Calculated properties

At the LAK on r2SCAN geometries level, a Zn atom (bonded to 4 O; 3.93 Å from the defect) at an O vacancy holding one H (charge -1; as H on metal; the missing O was bonded to 4 Zn; nearest metals Zn at 1.7 Å, Zn at 1.8 Å, Zn at 1.9 Å, Zn at 2.1 Å and Zn at 3.2 Å) in a-InZnO (In:Zn = 1:5) (remark: such values missed their lab check; a learned potential made the glass; it may ionize in a larger cell; metals trap two of the electrons, and in HSE06 such forms are almost never as stable as charge +1) shows a C_Q(⁶⁷Zn) of 12.8 MHz.
According to LAK on r2SCAN geometries, a Zn atom (bonded to 4 O; 3.68 Å from the defect) at an O vacancy with one H 2.9 Å away (charge -1; as H on metal; the missing O was bonded to 1 In and 3 Zn; the metals nearest to the vacant site are Zn at 1.5 Å, Zn at 1.6 Å, Zn at 1.9 Å, In at 2.7 Å and In at 2.9 Å) in amorphous In-Zn oxide (In:Zn = 1:2) (remark: such values missed their lab check; a learned potential made the glass; metals trap two of the electrons, and in HSE06 such forms are almost never as stable as charge +1; the sign means little, as η is near 1) has a C_Q(⁶⁷Zn) of -17.3 MHz.
At the HSE06 on r2SCAN geometries level, a Zn atom (bonded to 4 O; 3.94 Å from the defect) at an O vacancy (charge +2; the missing O was bonded to 1 Ga and 3 Zn; nearest metals Zn at 2.1 Å, Ga at 2.3 Å, Zn at 2.5 Å, Zn at 2.7 Å and Zn at 2.9 Å) in a-GaZnO (Ga:Zn = 1:2) (remark: such values missed their lab check; a learned potential made the glass; includes a lasting rearrangement of the glass) shows a C_Q(⁶⁷Zn) of 27.3 MHz.
At the HSE06 on r2SCAN geometries level, a Zn atom (bonded to 4 O; 2.67 Å from the defect) at an O vacancy with one H 2.1 Å away (charge -1; as H on metal; the missing O was bonded to 1 In, 1 Ga and 1 Zn; the metals nearest to the vacant site are Zn at 1.5 Å, Ga at 1.6 Å, In at 2.4 Å, Ga at 3.1 Å and Zn at 3.3 Å) in amorphous 1:3:2 indium-gallium-zinc oxide (remark: such values missed their lab check; a learned potential made the glass; the structure isn't a minimum in HSE06; metals trap two of the electrons, and in HSE06 such forms are almost never as stable as charge +1) shows a C_Q(⁶⁷Zn) of -12.4 MHz.
At the HSE06 on r2SCAN geometries level, a Zn atom (bonded to 4 O; 3.89 Å from the defect) at interstitial H (charge -1; as H on metal; nearest metals Ga at 1.6 Å, Zn at 1.9 Å, Ga at 3.0 Å, Ga at 3.3 Å and Ga at 3.6 Å) in a-GaZnO (Ga:Zn = 2:1) (remark: such values missed their lab check; a learned potential made the glass; usually not the lowest form at this charge; includes a lasting rearrangement of the glass; the sign means little, as η is near 1) shows a C_Q(⁶⁷Zn) of 13.2 MHz.
According to r2SCAN with semicore states, a Zn atom (bonded to 4 O at 1.93 to 2.12 Å) (the higher in coupling of 2 such) in amorphous Ga-Zn oxide (Ga:Zn = 1:5) (defect-free, quenched sample 5) (remark: such values missed their lab check; a learned potential made the glass) has a C_Q(⁶⁷Zn) of 29.7 MHz.
According to HSE06 on r2SCAN geometries, a Zn atom (bonded to 4 O; to 5 O without the defect; 2.64 Å from the defect) at an O vacancy (charge +2; the missing O was bonded to 2 In, 1 Ga and 1 Zn; nearest metals Ga at 2.1 Å, In at 2.3 Å, Zn at 2.6 Å, In at 3.1 Å and Zn at 3.3 Å) in amorphous 1:2:1 indium-gallium-zinc oxide (remark: such values missed their lab check; a learned potential made the glass; the sign means little, as η is near 1) has a C_Q(⁶⁷Zn) of -26.8 MHz.
According to HSE06 on r2SCAN geometries, a Zn atom (bonded to 4 O; 3.02 Å from the defect) at interstitial H (charge -1; as a hydroxyl; nearest metals Ga at 2.4 Å, Ga at 2.5 Å, Ga at 2.5 Å, Ga at 2.7 Å and Ga at 2.9 Å) in a-GaZnO (Ga:Zn = 5:1) (remark: such values missed their lab check; a learned potential made the glass; metals trap two of the electrons; includes a lasting rearrangement of the glass) has a C_Q(⁶⁷Zn) of -14.3 MHz.